Calculated properties

Ga8Se5Te2S, sheet; PBEsol+D3(BJ) (remark: doubtful: it includes the strain energy of another functional's geometry); energy of mixing from Ga8Se5S3 and Ga8Se5Te3 as such sheets: 3.782 meV/atom